crystal & symmetry & system & theory & work function [eV] \\
\hline
tetragonal Ga$_{5}$Ti$_{4}$ & I4/mmm, #139 & (101)-oriented surface & r²SCAN & 4.20 \\
tetragonal Hf$_{3}$Si$_{2}$ & P4/mbm, #127 & (310)-oriented surface & r2SCAN+rVV10 & 4.01 \\
hexagonal iron distannide (FeSn$_{2}$) & P6$_{2}$22, #180 & (0001)-oriented surface & r²SCAN & 4.39 \\
TiCrAs2 & Pmma & (011) surface & r²SCAN & 4.94 \\